gaseous Al(MeCp), name: (methylcyclopentadienyl)aluminium by r2SCAN-D4//ωB97X-D3(BJ) (remark: not checked against measurements) => first vertical ionization energy 7.56 eV, adiabatic ionisation energy 7.20 eV
gaseous NiPr2, name: diisopropylaminyl radical by r2SCAN-D4//ωB97X-D3(BJ) (remark: not checked against measurements) => first vertical ionization energy 8.55 eV, adiabatic ionization energy (rearranged cation) 5.26 eV, vertical first electron affinity 0.38 eV, anion VDE 0.78 eV
gaseous PH(NMe2), name: (dimethylamido)hydridophosphorus by ωB97M-V//ωB97X-D3(BJ) (remark: not checked against measurements) => first vertical ionization energy 6.79 eV, adiabatic ionisation energy 6.64 eV, vertical first electron affinity 0.11 eV, adiabatic electron affinity EA_ad 0.73 eV, anion VDE 1.18 eV
gaseous SBr, name: sulfur monobromide by r2SCAN-D4//ωB97X-D3(BJ) (remark: not checked against measurements) => first vertical ionization energy 9.30 eV, vertical first electron affinity 2.24 eV, adiabatic electron affinity EA_ad 2.37 eV, anion VDE 2.45 eV
gaseous POF, name: fluorooxophosphorus by ωB97M-V//ωB97X-D3(BJ) (remark: not checked against measurements) => first vertical ionization energy 12.10 eV, adiabatic ionisation energy 11.93 eV, vertical first electron affinity 0.41 eV, adiabatic electron affinity EA_ad 0.68 eV, anion VDE 0.92 eV
gaseous NMe3, name: trimethylamine by ωB97M-V//ωB97X-D3(BJ) => first vertical ionization energy 8.45 eV, adiabatic ionisation energy 7.72 eV
gaseous Zr(NH2)2, name: diamidozirconium by PBE0-D3(BJ)//ωB97X-D3(BJ) (remark: not checked against measurements; a ground state's spin is unsure; not a one-electron transition, so may not be a spectrum's first strong band) => first vertical ionization energy 6.08 eV
gaseous WCl, name: tungsten monochloride by r2SCAN-D4//ωB97X-D3(BJ) (remark: not checked against measurements; includes a large, rough spin-orbit shift) => first vertical ionization energy 8.16 eV, adiabatic ionisation energy 7.98 eV, vertical first electron affinity 1.26 eV, adiabatic electron affinity EA_ad 1.28 eV, anion VDE 1.36 eV
gaseous Pd(CO)4, name: tetracarbonylpalladium by B2GP-PLYP-D3(BJ)//ωB97X-D3(BJ) (remark: not checked against measurements) => first vertical ionization energy 9.27 eV, adiabatic ionisation energy 8.49 eV, EA (adiabatic, anion made up of loosely associated fragments) 0.41 eV, anion vertical detachment energy (anion consists of loosely bound fragments) 1.00 eV
gaseous V(OMe)2, name: dimethoxovanadium by PBE0-D3(BJ)//ωB97X-D3(BJ) (remark: not checked against measurements) => first vertical ionization energy 7.25 eV, adiabatic ionisation energy 7.11 eV, vertical first electron affinity 0.12 eV, adiabatic electron affinity EA_ad 0.16 eV, anion VDE 0.15 eV
gaseous CoO(OH), name: hydroxooxocobalt by PBE0-D3(BJ)//ωB97X-D3(BJ) (remark: not checked against measurements; the double hybrid and the other functionals disagree) => first vertical ionization energy 10.57 eV
gaseous ReO(NMe2), name: (dimethylamido)oxorhenium by ωB97M-V//ωB97X-D3(BJ) (remark: not checked against measurements) => first vertical ionization energy 7.54 eV, adiabatic ionisation energy 7.47 eV, vertical first electron affinity 0.98 eV, adiabatic electron affinity EA_ad 1.24 eV, anion VDE 1.43 eV
gaseous InH(NH3), name: amminehydridoindium by B2GP-PLYP-D3(BJ)//ωB97X-D3(BJ) (remark: not checked against measurements) => first vertical ionization energy 7.09 eV, adiabatic ionisation energy 6.90 eV, EA (adiabatic, anion made up of loosely associated fragments) 0.03 eV, anion vertical detachment energy (anion consists of loosely bound fragments) 0.35 eV
gaseous Ge2H6, name: digermane by r2SCAN-D4//ωB97X-D3(BJ) (remark: this method's mean absolute error is over its lab check's limit) => first vertical ionization energy 10.19 eV
gaseous ZnO, name: zinc monoxide by ωB97M-V//ωB97X-D3(BJ) (remark: not checked against measurements; spin-contaminated; not a one-electron transition, so may not be a spectrum's first strong band; the neutral has a lower form) => first vertical ionization energy 8.91 eV
gaseous Cu(CO), name: carbonylcopper by r2SCAN-D4//ωB97X-D3(BJ) (remark: not checked against measurements) => first vertical ionization energy 7.36 eV, adiabatic ionisation energy 7.07 eV, vertical first electron affinity 0.78 eV
gaseous MoCp2(OMe)2, name: bis(cyclopentadienyl)dimethoxomolybdenum by ωB97M-V//ωB97X-D3(BJ) (remark: not checked against measurements) => first vertical ionization energy 6.35 eV, adiabatic ionisation energy 5.99 eV
gaseous HF, name: hydrogen fluoride by PBE0-D3(BJ)//ωB97X-D3(BJ) => first vertical ionization energy 16.06 eV
gaseous InMe(nPr), name: methyl(propyl)indium by ωB97M-V//ωB97X-D3(BJ) (remark: not checked against measurements) => first vertical ionization energy 6.65 eV, adiabatic ionisation energy 5.66 eV, vertical first electron affinity 0.79 eV, adiabatic electron affinity EA_ad 1.24 eV, anion VDE 1.48 eV
gaseous SiF3(NH3), name: amminetrifluorosilicon by CCSD(T)//ωB97X-D3(BJ) (remark: not checked against measurements) => first vertical ionization energy 8.19 eV, adiabatic ionisation energy 5.40 eV, vertical first electron affinity 0.74 eV, EA (adiabatic, anion made up of loosely associated fragments) 2.27 eV, anion vertical detachment energy (anion consists of loosely bound fragments) 3.54 eV
gaseous n-C5H12, name: pentane by r2SCAN-D4//ωB97X-D3(BJ) (remark: this method's mean absolute error is over its lab check's limit) => first vertical ionization energy 10.50 eV
gaseous AsH2(NEtMe), name: (ethylmethylamino)arsine by r2SCAN-D4//ωB97X-D3(BJ) (remark: not checked against measurements) => first vertical ionization energy 8.09 eV
gaseous TiOBr2, name: dibromooxotitanium by B2GP-PLYP-D3(BJ)//ωB97X-D3(BJ) (remark: not checked against measurements) => first vertical ionization energy 10.89 eV, adiabatic ionisation energy 10.23 eV, vertical first electron affinity 2.09 eV, adiabatic electron affinity EA_ad 2.41 eV, anion VDE 2.56 eV
gaseous InCl3(PH3), name: trichloro(phosphine)indium by B2GP-PLYP-D3(BJ)//ωB97X-D3(BJ) (remark: not checked against measurements) => first vertical ionization energy 10.80 eV, vertical first electron affinity 0.37 eV, EA (adiabatic, anion made up of loosely associated fragments) 1.77 eV, anion vertical detachment energy (anion consists of loosely bound fragments) 3.57 eV